Compound, System, Functional, Remark, Result
"3-atom Ir cluster adsorbed on Cl-passivated Si(100)-2×1, one Cl bonded to every dimer atom", "lowest energy found, reactions with the surface allowed", PBEsol, "the same calculation in r2SCAN+rVV10 missed its lab check; an atom lies within the surface; may include a change of the surface itself; the lowest form lies wholly beneath the top layer; it reacts with the surface, and a lower structure may well be missing", energy released per atom when isolated adatoms aggregate into the cluster (positive if exothermic) 0.82 eV
amorphous InGaZnO_x (In/Ga/Zn molar ratio 3/2/1), "16 O atoms (those within 4 Å of the defect) at an O vacancy holding two H (charge 0; as two H on metals; the missing O was bonded to 1 In and 2 Ga; nearest metals Ga at 2.1 Å, In at 2.1 Å, Ga at 2.4 Å, Ga at 3.2 Å and In at 3.7 Å)", r²SCAN, not checked against measurements; a learned potential made the glass, "mean O 1s ΔBE (initial state, same atoms, defective minus defect-free) 0.06 eV"